Calculated properties

compound & space group & theory & result \\
\hline
Cs(HF)(H2PO4) & Pbca & r²SCAN & mean atoms-in-molecules (AIM) basin volume for Cs 37.3 Å3; mean atoms-in-molecules (AIM) basin volume for H 1.2 Å3; mean atoms-in-molecules (AIM) basin volume for P 2.9 Å3; mean atoms-in-molecules (AIM) basin volume for O 18.3 Å3; mean atoms-in-molecules (AIM) basin volume for F 19.5 Å3 \\
KAlP2S7 & C2 & r²SCAN & mean atoms-in-molecules (AIM) basin volume for K 23.3 Å3; mean atoms-in-molecules (AIM) basin volume for Al 4.7 Å3; mean atoms-in-molecules (AIM) basin volume for P 10.3 Å3; mean atoms-in-molecules (AIM) basin volume for S 30.4 Å3 \\
Ca2NpS4 & Pbam & r²SCAN & mean atoms-in-molecules (AIM) basin volume for Ca 13.9 Å3; mean atoms-in-molecules (AIM) basin volume for Np 19.0 Å3; mean atoms-in-molecules (AIM) basin volume for S 31.0 Å3 \\
ScMgPdZn & F-43m & r²SCAN & mean atoms-in-molecules (AIM) basin volume for Sc 11.3 Å3; mean atoms-in-molecules (AIM) basin volume for Mg 6.0 Å3; mean atoms-in-molecules (AIM) basin volume for Pd 28.7 Å3; mean atoms-in-molecules (AIM) basin volume for Zn 22.8 Å3 \\